First-principles data

Calculations on the (001) surface of TiGeSi (P2/c) (6.5 Å film) with DFT-r2SCAN (remark: doubtful: it includes the strain energy of another functional's geometry) yield a surface energy of 1.77 J/m2.
With DFT-HSE06, we obtain for a HgZnS2(10-10) slab (P6_3mc) (6.8 Å film) an ionization potential of 6.10 eV.
Calculations on a sheet of tetragonal BaSnF4 (2 layers) with HSE06@PBE yield a theoretical band gap of 4.34 eV.
Calculations on BaCl2 (Pnma) with PBE+D3 yield a theoretical widest gap near the Fermi level of 5.316 eV and a theoretical gap between filled and empty levels of 5.316 eV.
With rev-vdW-DF2, we obtain for Sb substituting for Nb in NbMoS2Se2 (P-6m2) (1 in 4) (remark: doubtful) a density of states within about 0.4 eV of the Fermi level of 0.274 states/eV per atom.
Calculations on a B3BiAsSb(11-20) slab (P3m1) (5.5 Å film) with DFT-PBEsol yield a mean distance to the nearest neighbour of 2.104 Å, a distance between the film's outermost nuclei of 4.410 Å and a shortest distance between two atoms of 1.747 Å.
With revPBE, we obtain for a KFe2As2(101) slab (I4/mmm) (7.1 Å film) (remark: doubtful: it includes the strain energy of another functional's geometry) a surface energy of 0.69 J/m2.
With PBE+rVV10L, we obtain for a neutral Cl monovacancy (VCl) in monoclinic KO3Cl (P2_1/m) (40-atom cell, from the pure elements) (remark: doubtful: it includes the strain energy of another functional's geometry) a formation energy of 1.43 eV.
With DFT-PBEsol, we obtain for an O3-type NaCrS2(11-20) slab (8.8 Å film) an ionization potential of 4.03 eV.
Calculations on a 4H-ZnS(11-20) slab (9.5 Å film) with DFT-r2SCAN yield a theoretical band gap of 3.16 eV. As measured, bulk ZnS (4H, P63mc) has a band gap of 3.85 eV.
Calculations on the (10-10) surface of LaYO3 (R32) (5.2 Å film) with HSE06@PBE yield an electron affinity of 1.51 eV.
Calculations on a B-for-C substitution (BC) in Hf2CH (R-3m) (1 in 7) with DFT-PBE (remark: doubtful: it includes the strain energy of another functional's geometry) yield a substitution energy of 0.73 eV.